Calculated properties

r²SCAN molecular dynamics predicts that the recoil ejection of O from the surface of amorphous Al₂O₃ (bare surface) (12.44 eV primary knock-on atom O, 0.71 Å deeper than the outermost atom, 3 O–Al bonds to the slab, directed along the normal toward vacuum, 1.11 nm² cell, 0 K, one simulation) (remark: a learned potential made the glass) has a normal kinetic energy of the O atom at 4.48 fs of 11.06 eV, a normal kinetic energy of the O atom at 9.44 fs of 8.01 eV, a normal kinetic energy of the O atom at 14.34 fs of 5.38 eV, a normal kinetic energy of the O atom at 21.62 fs of 3.24 eV, a normal kinetic energy of the O atom at 30.29 fs of 2.46 eV and a normal kinetic energy of the O atom at 40.03 fs of 1.88 eV.